Computed values

| formula | system | theory | remark | mean absolute ¹¹⁵In NQCC (C_Q) for the 5 sites with 5 O in the first coordination shell [MHz] |
|---|---|---|---|---|
| amorphous InGaZnO4 with a low mass density of 5.53 g cm⁻³ | metal with a share of the trapped electrons at interstitial H (charge -1; with two electrons trapped on metals) | r2SCAN | such values missed their lab check, which had only other elements; a learned potential made the glass; some sites may ionize in a larger cell; some sites aren't minima in HSE06; most sites include a lasting rearrangement of the glass; most sites are probably less stable than at charge +1 | 199 |